Relaxed structures from a DFT study of interstitial O near the interface of Al2SiO5 on GaN(0001)

They can include metastable forms and reference structures, such as a clean host or a free molecule. Learned potentials proposed many of the starting structures, and made any amorphous part.

A periodic cell (Al30Ga75H4N75O77Si15), relaxed in r2SCAN:
276
Lattice="11.4785 0 0 -0.4415 11.47 0 0.5053 -0.5656 23.5528" pbc="T T T"
N 3.559 0.919 0.021
N 0.456 1.66 0.024
N 0.949 10.121 0.033
N 2.663 3.957 0.113
N 8.028 5.558 0.121
N 10.243 7.845 0.116
N 7.194 8.605 0.076
N 9.336 10.874 0.102
Ga 8.424 0.729 0.517
Ga 5.351 1.497 0.508
Ga 10.672 3.021 0.617
Ga 7.537 3.733 0.563
Ga 4.469 4.509 0.594
Ga 1.397 5.319 0.624
Ga 6.644 6.818 0.642
Ga 3.612 7.529 0.551
Ga 5.788 9.828 0.559
Ga 2.784 10.549 0.575
Ga 2.221 2.195 0.689
Ga 9.829 5.999 0.651
Ga 0.558 8.324 0.722
Ga -0.371 11.395 0.721
Ga 8.888 9.09 0.764
N 8.445 0.693 2.489
N 5.373 1.45 2.478
N 7.574 3.742 2.523
N 3.604 7.57 2.541
N 5.809 9.886 2.518
N 2.732 10.617 2.533
N 2.271 2.191 2.611
N 10.674 2.987 2.568
N 4.49 4.502 2.56
N 1.405 5.3 2.587
N 9.801 6.043 2.594
N 6.693 6.814 2.593
N 0.531 8.345 2.631
N -0.369 11.388 2.631
N 8.916 9.107 2.665
Ga 6.69 0.191 3.171
Ga 3.622 0.927 3.191
Ga 0.508 1.712 3.247
Ga 8.896 2.476 3.17
Ga 5.811 3.233 3.171
Ga 2.727 4.001 3.192
Ga 11.127 4.769 3.217
Ga 8.018 5.529 3.191
Ga 4.922 6.29 3.186
Ga 1.868 7.063 3.238
Ga 7.12 8.599 3.212
Ga 4.052 9.346 3.185
Ga 0.982 10.13 3.244
Ga 9.328 10.908 3.235
Ga 10.243 7.821 3.255
N 6.71 0.191 5.128
N 3.622 0.941 5.144
N 8.916 2.474 5.124
N 5.824 3.238 5.123
N 2.733 3.997 5.148
N 8.033 5.533 5.142
N 4.934 6.299 5.138
N 4.059 9.365 5.139
N 0.527 1.708 5.187
N 11.132 4.766 5.158
N 1.86 7.073 5.179
N 10.251 7.839 5.189
N 7.139 8.605 5.158
N 0.979 10.14 5.183
N 9.354 10.903 5.172
Ga 11.562 -0.073 5.829
Ga 8.473 0.703 5.793
Ga 5.382 1.464 5.776
Ga 2.302 2.219 5.806
Ga 10.678 2.986 5.788
Ga 7.589 3.744 5.766
Ga 4.499 4.517 5.771
Ga 1.422 5.279 5.789
Ga 9.805 6.042 5.776
Ga 6.697 6.81 5.77
Ga 3.634 7.581 5.795
Ga 0.545 8.356 5.818
Ga 8.909 9.112 5.797
Ga 5.817 9.878 5.792
Ga 2.747 10.635 5.818
N 8.499 0.702 7.74
N 5.385 1.475 7.719
N 10.697 2.987 7.732
N 7.604 3.743 7.715
N 4.502 4.523 7.719
N 1.433 5.288 7.732
N 9.828 6.048 7.711
N 6.706 6.812 7.714
N 3.647 7.587 7.734
N 8.925 9.11 7.745
N 5.826 9.884 7.74
N 11.564 -0.074 7.786
N 2.306 2.218 7.77
N 0.563 8.381 7.762
N 2.751 10.639 7.772
Ga 6.72 0.211 8.341
Ga 11.149 4.771 8.348
Ga 8.05 5.544 8.306
Ga 10.272 7.836 8.346
Ga 3.645 0.944 8.408
Ga 0.527 1.714 8.395
Ga 8.94 2.488 8.377
Ga 5.826 3.262 8.357
Ga 2.751 4.019 8.386
Ga 4.944 6.296 8.387
Ga 1.885 7.079 8.363
Ga 7.153 8.594 8.362
Ga 4.068 9.354 8.423
Ga 9.353 10.88 8.423
Ga 0.994 10.164 8.451
N 8.078 5.558 10.228
N 6.733 0.239 10.261
N 8.965 2.503 10.336
N 5.83 3.281 10.299
N 11.168 4.764 10.291
N 4.945 6.282 10.335
N 1.895 7.088 10.283
N 10.311 7.822 10.275
N 7.151 8.584 10.301
N 3.661 0.948 10.372
N 0.523 1.714 10.358
N 2.745 4.027 10.351
N 4.074 9.343 10.374
N 0.997 10.209 10.442
N 9.332 10.866 10.402
Ga 9.837 6.051 10.843
Ga 5.434 1.483 10.93
Ga 2.306 2.228 10.894
Ga 7.609 3.805 10.857
Ga 1.432 5.336 10.916
Ga 6.722 6.79 10.883
Ga 0.581 8.361 10.898
Ga 5.855 9.901 10.893
Ga 11.513 -0.046 11.039
Ga 8.463 0.721 10.952
Ga 10.719 3.02 10.985
Ga 4.513 4.531 11.025
Ga 8.925 9.023 10.997
Ga 3.639 7.558 11.061
Ga 2.817 10.631 11.111
H 9.067 8.633 12.466
O 6.02 10.361 12.606
O 7.614 3.817 12.709
O 9.795 5.66 12.681
O 6.855 6.4 12.66
O 0.961 8.381 12.678
O 8.416 1.063 12.823
O 5.543 1.796 12.797
O 2.301 2.063 12.764
O 1.151 5.556 12.78
O 3.581 7.181 12.829
O 11.155 0.372 12.903
O 11.166 3.165 12.891
O 4.241 4.147 12.866
O 3.29 10.653 12.892
Al 7.194 2.244 13.425
Al 3.956 2.278 13.546
Al 11.168 4.857 13.461
Al 8.204 5.429 13.502
Al 0.673 1.779 13.553
Al 9.572 0.134 13.848
Al 2.234 6.624 13.753
O 8.187 10.054 13.976
Si 6.503 10.055 14.073
Si 0.607 8.886 14.154
Al 6.378 7.047 14.268
Si 4.309 4.788 14.422
Si 2.909 10.884 14.424
O 10.549 8.932 14.494
O 1.402 10.242 14.542
O 8.16 7.051 14.579
O 5.949 8.647 14.601
O 3.605 0.994 14.758
O 5.601 5.611 14.828
Al 8.895 8.62 14.835
O 8.735 4.529 14.914
O 2.927 5.45 14.874
O 1.213 7.557 14.976
O 7.322 2.325 15.105
O 4.283 3.253 15.066
O 6.593 -0.329 15.182
O 0.892 1.717 15.216
O 11.18 5.274 15.226
O 9.79 0.649 15.448
O 3.625 10.311 15.844
Si 9.763 4.819 16.049
Al 0.168 6.769 16.303
O 8.62 9.163 16.426
Al 3.989 2.167 16.477
Si 6.872 2.385 16.593
Al 5.268 10.967 16.648
Al 1.227 1.236 16.802
O 5.555 1.389 16.828
Al 9.497 0.951 17.05
O 9.993 3.526 16.992
O 9.738 6.195 16.959
O 0.848 10.819 17.044
O 6.62 3.817 17.23
O 1.518 6.088 17.233
O 11.29 8.224 17.229
O 2.915 1.049 17.318
O 1.374 3.172 17.386
Al 2.705 10.702 17.385
O 4.119 6.93 17.525
O 7.924 1.569 17.616
O 3.966 3.638 17.635
Al 2.427 4.563 17.616
O 6.803 6.891 17.71
O 6.557 10.027 17.793
Si 0.465 9.48 17.909
Si 8.153 9.561 17.86
O 11.122 1.328 18.02
Al 11.295 3.17 18.065
Al 2.537 7.292 18.101
O 2.082 9.031 18.138
Al 8.484 6.739 18.21
O 4.259 10.757 18.217
O 8.929 11.025 18.285
Al 5.486 4.02 18.541
Si 5.409 6.955 18.492
O 8.555 8.393 18.891
O 11.271 10.081 19.227
Al 10.743 0.005 19.334
O 2.765 5.156 19.261
O 8.732 5.373 19.324
Al 5.463 10.068 19.256
Al 7.527 1.714 19.441
O 5.445 5.577 19.449
O 5.071 8.297 19.447
O 11.216 4.21 19.468
O 9.126 2.623 19.622
O 6.17 2.785 19.637
O 2.251 6.47 19.695
Si 9.605 4.2 19.88
O 7.052 0.032 19.978
O 10.7 0.86 20.931
O 5.21 10.048 21.134
O 1.842 -0.456 21.295
O 1.42 2.584 21.268
O 2.397 8.366 21.325
O 7.924 9.787 21.341
O 7.609 1.906 21.375
O 4.565 2.761 21.404
O 0.399 6.284 21.429
O 9.309 7.152 21.38
O 6.353 7.403 21.395
Al 4.717 8.311 21.442
Si 6.213 2.932 21.518
O 9.982 3.917 21.482
Al 0.416 4.328 21.539
O 6.741 4.454 21.483
Al 5.634 5.79 21.476
O 4.023 6.623 21.459
Si 6.673 10.78 21.517
Al 9.403 2.146 21.569
O 2.196 4.841 21.573
Si 2.334 6.532 21.555
O 11.325 8.855 21.558
Al 0.903 0.971 21.72
Al 7.898 8.082 21.742
Al 2.995 3.307 21.809
Si 1.315 9.496 21.841
Si 10.773 7.375 21.932
H 4.015 0.366 22.554
H 9.866 10.219 22.64
H 8.513 5.007 22.656
N 7.138 -0.352 23.272
N 9.435 1.927 23.447
N 6.278 2.688 23.418
N 4.57 8.723 23.414
N 11.657 4.211 23.501
N 5.437 5.697 23.518
N 2.304 6.558 23.467

A periodic cell (Al30Ga75H4N75O77Si15, charge +1, net moment 1 μB), relaxed in r2SCAN:
276
Lattice="11.4785 0 0 -0.4415 11.47 0 0.5053 -0.5656 23.5528" pbc="T T T"
N 7.266 8.595 0.009
N 3.607 0.927 0.051
N 0.482 1.674 0.074
N 2.712 3.955 0.111
N 8.088 5.547 0.059
N 10.314 7.846 0.057
N 1.031 10.137 0.062
N 9.411 10.877 0.07
N 4.969 6.278 0.366
Ga 8.492 0.736 0.498
Ga 5.409 1.475 0.506
Ga 7.577 3.73 0.56
Ga 9.896 6.008 0.62
Ga 3.604 7.598 0.581
Ga 5.905 9.846 0.573
Ga 2.84 10.58 0.631
Ga 2.254 2.183 0.716
Ga 10.704 3.01 0.667
Ga 4.49 4.441 0.681
Ga 1.443 5.296 0.66
Ga 6.78 6.847 0.655
Ga 0.6 8.339 0.681
Ga 8.963 9.088 0.708
Ga -0.308 11.386 0.725
N 8.488 0.692 2.477
N 5.414 1.439 2.487
N 7.607 3.743 2.524
N 5.872 9.879 2.53
N 2.303 2.19 2.635
N 10.703 2.984 2.605
N 4.513 4.482 2.623
N 1.442 5.296 2.602
N 9.836 6.04 2.57
N 6.749 6.814 2.602
N 3.626 7.578 2.564
N 0.574 8.335 2.605
N 8.961 9.101 2.624
N 2.776 10.621 2.577
N -0.33 11.379 2.639
Ga 6.736 0.187 3.179
Ga 3.661 0.929 3.217
Ga 8.923 2.469 3.182
Ga 5.854 3.214 3.193
Ga 2.746 3.989 3.239
Ga 11.153 4.769 3.228
Ga 8.062 5.519 3.201
Ga 4.961 6.292 3.193
Ga 10.281 7.819 3.237
Ga 7.178 8.6 3.221
Ga 4.105 9.353 3.203
Ga 9.364 10.899 3.224
Ga 0.537 1.7 3.264
Ga 1.891 7.064 3.257
Ga 1.017 10.118 3.251
N 6.729 0.18 5.137
N 8.93 2.461 5.135
N 5.842 3.223 5.143
N 8.05 5.521 5.149
N 4.953 6.293 5.144
N 3.639 0.933 5.168
N 0.543 1.696 5.204
N 2.742 3.987 5.183
N 11.149 4.76 5.167
N 1.875 7.063 5.192
N 10.269 7.829 5.178
N 7.163 8.594 5.162
N 4.084 9.353 5.155
N 0.996 10.123 5.191
N 9.369 10.891 5.165
Ga 11.574 -0.089 5.831
Ga 8.489 0.688 5.801
Ga 5.4 1.447 5.795
Ga 2.314 2.204 5.829
Ga 10.691 2.977 5.795
Ga 7.605 3.732 5.777
Ga 4.516 4.508 5.78
Ga 1.433 5.274 5.812
Ga 9.82 6.034 5.779
Ga 6.715 6.802 5.778
Ga 3.65 7.57 5.809
Ga 0.558 8.344 5.828
Ga 8.927 9.103 5.797
Ga 5.841 9.867 5.803
Ga 2.764 10.62 5.827
N 8.494 0.683 7.75
N 5.381 1.451 7.74
N 10.694 2.975 7.742
N 7.598 3.726 7.725
N 4.501 4.509 7.728
N 9.822 6.028 7.714
N 6.701 6.8 7.726
N 8.918 9.097 7.742
N 11.558 -0.094 7.788
N 2.303 2.2 7.794
N 1.432 5.279 7.756
N 3.64 7.566 7.751
N 0.557 8.359 7.774
N 5.829 9.865 7.752
N 2.751 10.613 7.784
Ga 8.042 5.528 8.306
Ga 10.254 7.82 8.336
Ga 6.717 0.187 8.36
Ga 3.636 0.916 8.42
Ga 0.517 1.692 8.398
Ga 8.933 2.468 8.376
Ga 5.817 3.242 8.359
Ga 2.75 4.004 8.393
Ga 11.145 4.758 8.358
Ga 4.939 6.279 8.399
Ga 1.88 7.068 8.391
Ga 7.153 8.579 8.38
Ga 4.074 9.331 8.431
Ga 9.347 10.862 8.428
Ga 0.986 10.144 8.452
N 8.048 5.534 10.23
N 6.707 0.211 10.287
N 8.94 2.479 10.338
N 5.8 3.253 10.303
N 11.156 4.753 10.309
N 1.869 7.08 10.332
N 10.262 7.8 10.253
N 7.139 8.565 10.326
N 3.625 0.907 10.395
N 0.491 1.685 10.361
N 2.731 4.008 10.362
N 4.92 6.258 10.354
N 4.075 9.307 10.383
N 0.97 10.18 10.444
N 9.305 10.845 10.407
Ga 7.583 3.777 10.841
Ga 9.806 6.037 10.828
Ga 5.395 1.457 10.924
Ga 2.272 2.207 10.881
Ga 1.423 5.314 10.935
Ga 6.7 6.77 10.887
Ga 0.519 8.345 10.884
Ga 5.843 9.878 10.937
Ga 11.481 -0.077 11.049
Ga 8.441 0.701 10.962
Ga 10.69 2.999 10.968
Ga 4.495 4.502 11.033
Ga 8.912 9.005 11.017
Ga 3.625 7.535 11.087
Ga 2.789 10.575 11.101
H 9.1 8.666 12.504
O 2.211 2.091 12.744
O 7.534 3.791 12.689
O 9.743 5.644 12.667
O 6.795 6.373 12.671
O 0.451 8.37 12.689
O 6.03 10.306 12.665
O 8.335 1.046 12.839
O 5.444 1.762 12.793
O 1.178 5.485 12.839
O 11.072 0.348 12.916
O 11.094 3.15 12.877
O 4.18 4.132 12.899
O 3.541 7.117 12.864
O 3.175 10.295 12.884
Al 7.095 2.222 13.403
Al 11.121 4.841 13.42
Al 0.598 1.764 13.516
Al 8.148 5.39 13.477
Al 3.849 2.158 13.574
Al 2.281 6.494 13.824
Al 9.49 0.174 13.896
Si 6.489 10.023 14.148
O 8.209 10.02 14.06
Si 0.517 8.735 14.211
Al 6.335 7.004 14.284
Si 4.34 4.651 14.447
Si 2.781 10.716 14.373
O 1.217 10.157 14.524
O 3.409 0.814 14.589
O 8.101 6.991 14.602
O 5.943 8.605 14.669
O 8.655 4.452 14.872
O 5.578 5.539 14.855
Al 8.829 8.539 14.949
O 1.347 7.505 14.958
O 10.6 8.345 14.986
O 7.111 2.314 15.081
O 4.117 3.147 15.103
O 2.99 5.389 15.068
O 6.526 -0.346 15.23
O 0.751 1.666 15.19
O 11.102 5.28 15.172
O 9.704 0.714 15.49
O 3.505 10.24 15.825
Si 9.694 4.773 15.983
Al 11.458 6.847 16.161
O 8.518 9.195 16.481
Al 5.548 -0.349 16.644
Al 0.97 0.759 16.586
Si 6.646 2.404 16.565
Al 3.533 2.391 16.713
O 5.264 1.509 16.838
O 10.068 3.391 16.794
O 1.74 3.5 16.883
Al 2.691 5.066 16.905
O 9.614 6.147 16.893
Al 9.447 1.373 17.017
O 0.662 10.534 17.007
O 2.628 0.951 17.248
O 6.551 3.88 17.156
O 1.299 6.179 17.227
O 11.084 8.192 17.421
Al 2.59 10.617 17.357
O 7.747 1.647 17.578
Al 11.674 3.272 17.618
O 3.704 6.604 17.564
O 6.618 6.816 17.565
O 3.931 3.88 17.69
O 11.252 1.43 17.87
Si 8.109 9.707 17.908
O 6.514 10.188 17.902
O 9.367 -0.296 18.238
Al 8.34 6.732 18.152
O 2.059 9.086 18.214
Si 0.407 9.438 18.243
O 4.15 10.806 18.187
Si 5.174 6.908 18.266
Al 2.094 7.282 18.416
Al 5.478 4.042 18.492
O 0.099 7.788 18.819
O 8.381 8.4 18.859
O 11.316 4.2 19.045
Al 5.281 9.906 19.143
O 8.755 5.321 19.243
O 4.884 8.214 19.169
Al 10.686 0.256 19.285
O 5.306 5.607 19.331
O 9.229 2.602 19.408
O 11.242 10.351 19.366
Al 7.565 1.924 19.453
Si 9.795 4.161 19.613
O 6.153 2.947 19.67
O 2.275 6.885 20.04
O 7.4 0.354 20.227
O 10.679 0.986 20.943
Al 5.604 6.019 21.017
O 5.456 10.033 20.951
O 10.204 3.903 21.244
O 1.435 2.581 21.32
O 9.461 7.242 21.297
O 6.39 7.534 21.269
O 1.798 -0.34 21.357
O 7.726 2.472 21.372
O 2.418 4.706 21.356
O 2.982 9.085 21.362
O 8.118 9.814 21.35
O 4.6 2.434 21.453
O 0.439 6.06 21.489
Si 2.447 6.336 21.53
O 0.306 8.652 21.458
Si 6.862 10.799 21.463
Al 9.466 2.253 21.563
Si 6.154 3.007 21.592
Al 0.526 4.241 21.605
O 4.115 6.702 21.637
Al 7.999 8.105 21.647
Al 4.638 8.502 21.611
O 6.215 4.621 21.716
Al 0.836 1.006 21.769
Al 3.087 3.158 21.818
Si 1.57 9.62 21.845
Si 10.945 7.319 21.856
H 4.058 0.38 22.583
H 8.588 5.016 22.593
H 9.914 10.24 22.603
N 7.217 -0.349 23.242
N 9.482 1.955 23.443
N 2.34 6.53 23.407
N 6.304 2.691 23.466
N 11.717 4.179 23.526
N 4.671 8.774 23.517

A periodic cell (Al30Ga75H4N75O77Si15, charge -1, net moment 1 μB), relaxed in r2SCAN:
276
Lattice="11.4785 0 0 -0.4415 11.47 0 0.5053 -0.5656 23.5528" pbc="T T T"
N 3.6 0.914 0.025
N 10.303 7.831 0.047
N 7.258 8.578 0.041
N 1.009 10.128 0.031
N 0.476 1.658 0.059
N 2.7 3.958 0.091
N 8.089 5.539 0.078
N 9.397 10.861 0.069
Ga 8.474 0.718 0.482
Ga 5.403 1.475 0.483
Ga 3.645 7.517 0.514
Ga 10.704 3.002 0.647
Ga 7.579 3.724 0.555
Ga 4.517 4.499 0.578
Ga 1.431 5.304 0.619
Ga 9.887 6 0.606
Ga 6.7 6.807 0.618
Ga 0.607 8.324 0.641
Ga 5.874 9.817 0.551
Ga 2.834 10.537 0.571
Ga 2.252 2.184 0.681
Ga 8.956 9.067 0.707
Ga -0.313 11.37 0.705
N 8.485 0.684 2.475
N 5.41 1.437 2.475
N 7.609 3.738 2.525
N 3.628 7.557 2.529
N 5.864 9.875 2.525
N 2.772 10.612 2.546
N 2.305 2.187 2.612
N 10.704 2.98 2.597
N 4.519 4.493 2.557
N 1.437 5.295 2.58
N 9.837 6.037 2.568
N 6.733 6.804 2.583
N 0.574 8.33 2.584
N 8.961 9.095 2.631
N -0.333 11.374 2.63
Ga 6.729 0.181 3.164
Ga 3.657 0.918 3.188
Ga 0.541 1.696 3.245
Ga 8.923 2.464 3.17
Ga 5.842 3.223 3.159
Ga 2.759 3.995 3.19
Ga 11.156 4.768 3.214
Ga 8.057 5.524 3.182
Ga 4.954 6.285 3.168
Ga 1.897 7.062 3.229
Ga 10.289 7.815 3.227
Ga 7.17 8.588 3.2
Ga 4.093 9.335 3.167
Ga 1.018 10.112 3.228
Ga 9.364 10.893 3.217
N 6.73 0.185 5.131
N 8.934 2.466 5.131
N 5.843 3.234 5.124
N 8.06 5.53 5.145
N 4.954 6.296 5.135
N 4.081 9.355 5.141
N 3.641 0.933 5.154
N 0.548 1.697 5.195
N 2.75 3.994 5.154
N 11.154 4.766 5.164
N 1.88 7.069 5.181
N 10.28 7.833 5.178
N 7.168 8.598 5.159
N 1 10.125 5.183
N 9.375 10.892 5.17
Ga 11.585 -0.088 5.831
Ga 8.492 0.692 5.793
Ga 5.402 1.458 5.777
Ga 2.321 2.213 5.808
Ga 10.698 2.982 5.785
Ga 7.608 3.741 5.764
Ga 4.519 4.515 5.771
Ga 1.443 5.279 5.8
Ga 9.829 6.044 5.783
Ga 6.717 6.805 5.768
Ga 3.652 7.576 5.802
Ga 0.567 8.348 5.83
Ga 8.936 9.101 5.799
Ga 5.837 9.87 5.79
Ga 2.766 10.622 5.822
N 8.502 0.696 7.746
N 5.387 1.473 7.726
N 10.705 2.987 7.737
N 7.609 3.744 7.72
N 4.509 4.524 7.727
N 9.841 6.053 7.729
N 6.71 6.809 7.721
N 5.825 9.88 7.749
N 11.573 -0.088 7.8
N 2.311 2.217 7.777
N 1.444 5.292 7.751
N 3.649 7.582 7.755
N 0.576 8.371 7.786
N 8.939 9.097 7.757
N 2.752 10.628 7.793
Ga 8.059 5.546 8.311
Ga 6.718 0.207 8.351
Ga 3.644 0.938 8.415
Ga 0.532 1.708 8.396
Ga 8.944 2.485 8.374
Ga 5.829 3.259 8.364
Ga 2.758 4.016 8.397
Ga 11.16 4.769 8.365
Ga 4.948 6.296 8.404
Ga 1.893 7.077 8.411
Ga 10.291 7.836 8.387
Ga 7.156 8.593 8.366
Ga 9.353 10.874 8.428
Ga 4.07 9.345 8.454
Ga 0.997 10.146 8.489
N 8.08 5.566 10.236
N 6.708 0.243 10.275
N 8.958 2.507 10.333
N 5.821 3.281 10.309
N 11.174 4.766 10.314
N 1.897 7.083 10.348
N 10.333 7.829 10.332
N 7.137 8.59 10.304
N 3.638 0.944 10.379
N 0.51 1.706 10.358
N 2.743 4.023 10.366
N 4.939 6.283 10.361
N 4.059 9.331 10.42
N 9.304 10.864 10.406
N 0.982 10.187 10.506
Ga 2.288 2.225 10.908
Ga 7.605 3.81 10.858
Ga 9.837 6.051 10.867
Ga 6.721 6.796 10.893
Ga 5.845 9.905 10.922
Ga 11.483 -0.051 11.046
Ga 8.439 0.733 10.96
Ga 5.4 1.485 10.951
Ga 10.709 3.016 10.988
Ga 4.508 4.529 11.043
Ga 1.438 5.323 10.968
Ga 0.603 8.348 11.026
Ga 8.909 9.025 11.014
Ga 3.643 7.541 11.142
Ga 2.809 10.639 11.153
H 8.969 8.596 12.474
O 5.929 10.373 12.638
O 7.577 3.845 12.701
O 9.79 5.665 12.704
O 6.841 6.431 12.674
O 8.325 1.102 12.818
O 5.439 1.841 12.806
O 2.235 2.117 12.776
O 1.167 5.524 12.849
O 1.083 8.305 12.845
O 11.07 0.388 12.873
O 11.123 3.163 12.89
O 4.173 4.202 12.9
O 3.565 7.098 12.916
O 3.212 10.708 12.94
Al 7.101 2.282 13.424
Al 0.608 1.763 13.539
Al 11.155 4.842 13.488
Al 8.186 5.451 13.514
Al 3.874 2.33 13.621
Al 2.127 6.711 13.828
Al 9.491 0.191 13.862
O 8.136 10.097 13.956
Si 6.457 10.116 14.107
Al 6.377 7.094 14.284
Si 0.579 8.898 14.29
O 10.499 9.042 14.348
Si 4.286 4.834 14.434
Si 2.895 10.94 14.491
O 8.158 7.083 14.582
O 5.954 8.69 14.646
O 1.403 10.247 14.675
O 3.417 1.072 14.791
O 5.572 5.662 14.831
Al 8.879 8.674 14.805
O 8.689 4.531 14.919
O 7.031 2.482 15.081
O 4.12 3.341 15.143
O 2.934 5.54 15.063
O 1.028 7.529 15.139
O 6.591 -0.224 15.181
O 0.694 1.504 15.193
O 11.204 5.172 15.245
O 9.602 0.797 15.427
O 3.717 10.4 15.813
Si 9.779 4.752 16.01
O 8.727 9.196 16.409
Al 0.876 0.483 16.535
Al 3.449 2.155 16.605
Si 6.559 2.461 16.569
Al 0.125 6.721 16.59
Al 5.67 -0.353 16.651
O 5.236 1.481 16.796
O 1.785 3.305 16.756
O 10.082 3.348 16.817
Al 2.814 4.836 16.929
O 9.762 6.142 16.927
O 0.008 10.332 16.895
Al 9.407 1.354 16.995
O 2.527 0.645 17.21
O 6.44 3.892 17.245
O 2.615 8.642 17.326
O 1.483 5.918 17.382
O 7.688 1.64 17.51
Al 2.786 10.422 17.517
Al 0.259 3.111 17.565
O 3.941 6.334 17.663
O 6.567 10.049 17.716
O 3.863 3.607 17.828
O 6.746 6.691 17.752
Si 8.184 9.682 17.799
O 11.239 1.338 17.854
O 11.47 7.917 17.883
O 9.265 -0.233 18.172
Al 8.461 6.705 18.225
Si 0.19 9.466 18.245
O 4.328 10.821 18.25
Al 2.4 7.193 18.283
Si 5.323 6.756 18.491
Al 5.398 3.941 18.63
O 8.458 8.419 18.796
O 1.704 9.792 18.831
O 11.376 3.988 19.046
O 8.908 5.259 19.213
O 4.989 8.181 19.225
Al 5.487 9.914 19.162
Al 10.615 0.204 19.255
Al 7.543 1.703 19.374
O 9.181 2.491 19.4
O 10.798 10.11 19.429
Si 9.835 4.022 19.573
O 5.363 5.475 19.576
O 6.193 2.762 19.673
O 7.188 0.059 19.985
O 2.148 6.963 19.954
O 10.669 0.936 20.932
O 5.416 9.942 21.023
O 10.182 3.8 21.223
O 1.75 -0.379 21.315
O 1.437 2.557 21.323
O 2.35 4.716 21.282
O 9.418 7.241 21.29
O 6.38 7.44 21.34
O 7.7 1.994 21.353
O 4.629 2.627 21.444
O 0.356 6.024 21.436
Si 2.419 6.356 21.417
O 0.277 8.613 21.447
O 2.966 9.017 21.4
O 8.082 9.794 21.364
Si 6.27 2.921 21.508
O 6.74 4.46 21.52
Al 5.674 5.827 21.472
O 4.063 6.653 21.507
Al 4.635 8.392 21.518
Si 6.8 10.747 21.451
Al 9.452 2.161 21.553
Al 0.497 4.216 21.563
Al 0.827 0.98 21.744
Al 7.957 8.08 21.685
Al 3.063 3.202 21.792
Si 10.907 7.294 21.836
Si 1.547 9.58 21.79
H 4.05 0.354 22.556
H 8.545 4.984 22.61
H 9.904 10.217 22.602
N 7.196 -0.366 23.234
N 9.481 1.938 23.448
N 6.33 2.674 23.431
N 2.327 6.515 23.356
N 11.703 4.168 23.505
N 5.484 5.693 23.53
N 4.659 8.722 23.492
